First-principles data

| formula | space group | method | lattice constant a [Å] | lattice constant c [Å] | density [g/cm³] | mean distance to the nearest neighbour [Å] | mean distance from Pt to its 8 nearest neighbours [Å] |
|---|---|---|---|---|---|---|---|
| tetragonal TiPtFeAl | I-4m2 | PBEsol | 4.244 | 5.997 | 10.02 | 2.598 | 2.598 |